Computed values

## polar tetragonal (P4mm) PbTiO3(001) slab between the (001) faces of two short-circuited platinum electrodes, 17 cation planes thick, ending in TiO2, fcc Pt strained to fit the film, abrupt single-domain model, with Al in place of all the outermost cations at its top interface, polarized toward the top interface, at the interface that the polarization points away from
r2SCAN+rVV10 results
remark: not checked against measurements
interlayer spacing between the last cation layer of the film and the first electrode layer: 2.32 Å
rumpling of the electrode's first atomic plane: 0.00 Å
Bader charge summed over the near half of the electrode, per interface area: 1.37 e/nm²
mean O Bader charge (outermost O sites of the film): -1.10 e
max. height of film O above the film's terminating cation layer: 0.24 Å

## InP(110) slab, initially bare, with F surface coverage of 20.4 atoms per square nanometre, 1.47 nm² surface cell
rev-vdW-DF2//r2SCAN+rVV10 results
remark: a rebuilt layer, which a real surface needn't reach; r2SCAN+rVV10 missed its lab check on level shifts
ΔV_vac relative to the unmodified surface, referenced to the bulk-like potential in the slab interior: 1.10 eV